With PBEsol on HSE06 geometries, we obtain for N on P's site next to a vacancy of In in zinc-blende InP (F-43m) (charge -2, spin 1/2, about Cs symmetry, nucleus: In with 4 P at 2.53 to 2.60 Å, 6.37 Å from the atom with the most spin, mean of 2 alike) (remark: the isotropic part lacks core polarization) an indium-115 isotropic HFC constant of 35.7 MHz and an anisotropic ¹¹⁵In hyperfine interaction constant b (A∥ = a + 2b) of 5.17 MHz.
Calculations on the recoil ejection of ZnCl from the surface of bare wurtzite ZnO(10-10) after O → 2 Cl substitution at 4.5 nm⁻² (kick along the outward normal to the group ZnCl as a whole with ligands that it shared with its neighbours, which has 1 Zn-O, 2 Zn-Cl and 1 Cl-Zn bonds to the surface and whose Zn lies 1.23 Å below the highest atom, 1.34 nm² cell at 0 K, one trajectory after a recoil of 9.182 eV, the departing fragment being the kicked atoms with any ligands that hung on them, less any that have broken away) with r2SCAN molecular dynamics (remark: may be off, as the trajectory didn't conserve energy well) yield a surface-ward force on the departing fragment at 13.92 fs of 1.94 eV/Å, a surface-ward force on the departing fragment at 25.36 fs of 1.63 eV/Å, a surface-ward force on the departing fragment at 39.53 fs of 1.56 eV/Å, a surface-ward force on the departing fragment at 54.44 fs of 1.91 eV/Å, a surface-ward force on the departing fragment at 70.87 fs of 2.20 eV/Å and a surface-ward force on the departing fragment at 88.06 fs of 2.49 eV/Å.
Calculations on the reaction OH* + H* → O* + H2(g) (elimination from an adsorbed fragment; the group's H leaves with the other site's H) at two bonded surface atoms (In-OH and N-H) on otherwise clean InN(10-10) surface (1.61 nm² cell) with RPBE//r2SCAN+rVV10 (remark: not checked against measurements; its electronic state is in doubt; the path's product lies well above the lowest; the surface rearranged as it relaxed) yield a reaction energy to the adsorbed products, before desorption of 4.52 eV and an E_des of the gaseous product of -0.04 eV.
Calculations on an O atom (bonded to 2 In and 2 Zn; 3.31 Å from the defect) at an O vacancy (charge 0; the missing O was bonded to 2 In and 2 Zn; nearest metals In at 1.6 Å, Zn at 1.9 Å, In at 2.2 Å, Zn at 2.7 Å and In at 3.8 Å) in amorphous indium-zinc oxide (5:1 In:Zn) with HSE06 on r2SCAN geometries (remark: such values missed their lab check; a learned potential made the glass; it may ionize in a larger cell) yield a C_Q (e²qQ/h) of ¹⁷O of 1.35 MHz.
With HISS, we obtain for an extra oxygen atom in an interstitial position near the boundary between HfO2/SiO2 and the (001) face of Si0.5Ge0.5 strained to match silicon (0.8 Å into the amorphous SiO2 from interface 1, the upper (001) face of Si0.5Ge0.5 against SiO2, bonded to 2 Si at charge 0, bonded to 2 Si at charge -2) (remark: one site in one model; its rebonding leaves an atom further out short of a bond; not converged with the cell's size; the same calculation in HSE06 missed its lab check) a thermodynamic charge transition level ε(0/-1) referenced to the Si0.5Ge0.5 valence band maximum of 0.66 eV.
Calculations on Si3H8* → SiH3SiHSiH3* + H* on Br-precovered, Si-terminated tetragonal WSi2(112) (6.4 Br/nm²) (1.24 nm² cell) with harmonic transition-state theory on rev-vdW-DF2 (remark: this method missed its lab check on clean surfaces' barriers; the layer has a lower arrangement that the search missed; the surface itself rearranges; the layer rearranges into a higher form than its reference, and a lower one may exist) yield a log10 of the reactive sticking probability at 300 °C, assuming no blocking by the layer of -10.5.
With r2SCAN ΔSCF on HSE06 geometries, we obtain for an N atom (bonded to 3 Si at 1.66 to 1.76 Å; 5.3 Å from the defect's centre; 5.4 Å into the amorphous Si3N4 from the interface at the metal face (0001) of Al0.25Ga0.75N) at an N vacancy (charge 0; spin moment 1 μB; 3.7 Å into the amorphous Si3N4 from the interface at the N face (000-1) of Al0.25Ga0.75N) in a stack of Al0.25Ga0.75N with Si3N4 films on its polar faces (remark: atoms' shifts narrowly missed their lab check; one small model of the interface; the mean of any spin-split line; the carrier is trapped on other atoms nearby) a XPS binding-energy shift of N 1s from the same atom's defect-free value of 0.09 eV.
With transition-state theory with Eckart tunneling on ωB97M-V//ωB97X-D3(BJ), we obtain for the gas-phase protolysis Cu(P(CH3)3)(acac) + HCl → Cu(P(CH3)3)Cl + Hacac (Hacac: acetylacetone (enol), acac: acetylacetonate) (remark: this method missed its lab check on rates; overstated, as the saddle lies below the reactants) a base-10 logarithm of the high-pressure-limit probability of reaction per collision at 100 °C of -0.6, a base-10 logarithm of the high-pressure-limit probability of reaction per collision at 200 °C of -1.4, a base-10 logarithm of the high-pressure-limit probability of reaction per collision at 300 °C of -2.0 and a base-10 logarithm of the high-pressure-limit probability of reaction per collision at 400 °C of -2.5.
Calculations on the reaction La-O-H* + InMe3 → La-O-InMe2* + CH4 (next cycle's ligand exchange; following O-H* + LaCp3 → O-La(C5H5)2* + CpH and then O-La(C5H5)2* + H2O → O-La(C5H5)(OH)* + CpH and then O-La(C5H5)(OH)* + H2O → O-La(OH)2* + CpH; the grafted La is bonded to two O and two OH of the surface) on α-cristobalite SiO2(101) with 4.9 single silanols per nm² (1.63 nm² cell) with r2SCAN+rVV10 (remark: not checked against measurements; the reference surface relaxed to a lower form; the starting fragment isn't quite the equation's) yield an energy of adsorption of the unreacted species (exothermic taken as negative) of -1.23 eV, a net energy change from isolated reactants to isolated products of -1.81 eV, a relative energy of the adsorbed product state before desorption (separated reactants = 0) of -1.94 eV and a desorption energy E_des of the gaseous product of 0.12 eV.
Calculations on a single Co adatom at a close-packed step of Nb(110) with RPBE (remark: functionals disagree on its spin; the slab's magnetism may be an artefact) yield an energy change for attachment to the step from the lower terrace, relative to the terrace site of -0.528 eV.
Calculations on migration of the fluorine interstitial in Mo1 P1 (P-6m2) (in the fastest direction, along [001], under 1 bar each of HF and H2, as if the solution stayed dilute and no compound formed) with PBEsol + harmonic transition-state theory on rescaled r2SCAN geometries and vibrations (remark: not checked against measurements) yield a log₁₀ of the permeability Φ (atoms m⁻¹ s⁻¹) at 100 °C of -64.3, a log₁₀ of the permeability Φ (atoms m⁻¹ s⁻¹) at 400 °C of -27.5 and a log₁₀ of the permeability Φ (atoms m⁻¹ s⁻¹) at 800 °C of -10.4.
With r²SCAN, we obtain for an O atom (bonded to 3 In and 1 Zn; 3.61 Å from the defect) at interstitial H (charge -1; as H on metal; nearest metals In at 1.9 Å, In at 1.9 Å, In at 2.5 Å, In at 3.1 Å and In at 3.4 Å) in amorphous indium-zinc oxide (2:1 In:Zn) (remark: such values missed their lab check; a learned potential made the glass; the structure isn't a minimum in HSE06; usually not the lowest form at this charge; includes a lasting rearrangement of the glass) a C_Q (e²qQ/h) of ¹⁷O of -2.78 MHz and an asymmetry parameter η of the electric field gradient tensor of 0.22.
With one-shot HSE06 on r2SCAN+rVV10 orbitals and geometries, we obtain for a slab model of the orthorhombic Pca21 HfO2 (100) surface (free-standing, 6 cation layers) (polar axis c, 1×2 cell, bare, doped with 1 Al for Hf and 1 F for O per 51 Å² cell, dopants in the middle layers) (remark: not checked against measurements; the doped film is only metastable; the k-mesh can miss a band edge) an ionisation energy I measured to the upper of the slab's two vacuum levels of 8.45 eV, a lower of the two faces' vacuum levels minus the valence band edge energy of 8.29 eV, an electron affinity Eea of the termination with the higher vacuum energy of 2.97 eV, a depth of the conduction band minimum below the lower of the two surface vacuum levels of 2.81 eV and a computed band gap (counting any surface states) of 5.48 eV.
With PBEsol, we obtain for the band of the wag of CH2 bonded to C and Si (mixed with the rock of CH3 bonded to C; one mode per cell) at the reacting site after the step O-H* + Si(nPr)Cl3 → O-Si(nPr)Cl2* + HCl on hydroxylated monoclinic HfO2(-111), with 2.3 terminal OH and 2.3 bridging OH per nm² (1.3 nm² cell) (remark: not checked against measurements; the product may have lower forms; rough, from few k-points) an IR intensity per cell summed over both in-plane directions of 2.5 km/mol.
Calculations on an O dangling bond (back-bonded to two Hf atoms) with added H near the amorphous HfO2/monolayer MoS2 interface (1.2 Å into the amorphous HfO2 from interface 1) with HSE06+D3(BJ) (remark: one site in one model) yield a M_tot (spin) for charge state 0 of 0.00 μ_B.
With PBE0-D3(BJ) on r2SCAN+rVV10 geometries, we obtain for the reaction Zr-O + HBr → Zr-Br + H-O of one molecule with one Zr-O bond in a-ZrO2 (at one 2.18 Å bond picked as typical, with the attacked Zr bonded to 7 O, and the leaving O to 3 Zr at angles of 102° and 103° to the bond) (remark: a learned potential made the glass; the attacked bond doesn't fully break) a computed gamma-point energy gap of the simulation cell at the TS geometry of 5.78 eV and a computed Eg (supercell, Γ, product state) of 5.80 eV.
With r²SCAN, we obtain for the point defect Gd_La in rhombohedral perovskite LaAlO3 a Bader charge of the Gd atom in charge state 0 of 2.21 e.
Calculations on the band of the Ga-N stretch of NH2 bonded to Ga (2 modes per cell) at the reacting site before the step N-H* + SiMe3(NMe2) → N-SiMe3* + HNMe2 on GaN(10-10) with 1 ML NH2 atop surface Ga and 1 ML H atop surface N (one per site) (1.0 nm² cell) with r2SCAN+rVV10 yield an intensity-weighted centroid of the harmonic frequencies of 597 cm-1 and a vibrational wavenumber in the harmonic approximation with hydrogen exchanged for deuterium of 577 cm-1.
With ωB97X-D3(BJ), we obtain for gaseous Ga(CH3)Cl2 a dipole moment μ of 2.90 D.
With ωB97M-V/SMD//B3LYP-D4, we obtain for the reaction H2O2 + HfF3(NH2) → NH3 + HfF3(OOH) in aqueous solution (undissociated molecules at 1 mol/L in pure water, no explicit solvent) (remark: checked against only a few measurements) a free-energy change ΔG from reactants to products at 25 °C of -71.0 kJ mol⁻¹ and a change in electronic energy on reaction of -79.5 kJ mol⁻¹.
With r2SCAN+rVV10, we obtain for the reaction Si4H10(g) → Si2H5* + Si2H5* (dissociative adsorption; the two halves go to facing atoms of two dimer rows) at whichever two nearby dimer atoms give the lowest path (bare Ge and bare Ge) on clean Ge(001)-2x1 (2.56 nm² cell) a ZPE correction to the activation barrier, relative to the adsorbed state of -0.01 eV, a zero-point correction to ETS, with the separated reactants as the zero of energy of -0.02 eV, a zero-point energy correction to the adsorption energy before reaction of -0.01 eV and a ZPE contribution to the overall reaction energy, from the separated reactants to the product of 0.01 eV.
With PBEsol ΔSCF on r2SCAN+rVV10 geometries, we obtain for a surface Al atom (bonded to 8 Al, and to C of the adsorbate; 0.1 Å above the adsorbate-free surface's top heavy atom; one of 2 alike) beside reacted W(CO)6 (split into C6O5W (on Al) and O (on Al)) on clean Al(111) surface (coverage 0.91 per nm²) (remark: its lab check passed, but had no case like this; other products may be lower) a binding energy of the Al 2p3/2 photoemission line (zero at the Fermi level, calibrated using one measured line) of 72.51 eV and an Al 2p3/2 binding energy shift relative to the substrate peak of -0.13 eV.
Calculations on INT1 on the aqueous pathway for OH⁻ scission of the Si–Si bond of the silicon model cluster Si(SiH3)(OH)2–SiH3 (1 further explicit water, etchant at 1 mol/L, associative path; at this point: adduct) with ωB97M-V/SMD//B3LYP-D4 yield a Wiberg bond index of the Si–Si bond to the leaving group of 0.84, an intrinsic atomic orbital (IAO) charge on the Si center of 1.24 e and an IAO partial charge of the leaving silicon atom of 0.22 e.
Calculations on the reaction Rh(CH2CHCH2)(CO)2* → Rh(CH2CHCH)(CO)2* + H* on Al/Rh-terminated RhAl(110) precovered with 5.9 CH3 per nm² (1.01 nm² cell) with harmonic transition-state theory on RPBE//rev-vdW-DF2 (remark: the barrier may be too high, as the path starts above the reactants' lowest state; the layer rearranges into a higher form than its reference, and a lower one may exist; may be too fast, as any rise to the separated fragments isn't counted) yield a log10 of the reactive sticking probability at 300 °C, assuming no blocking by the layer of -24.1.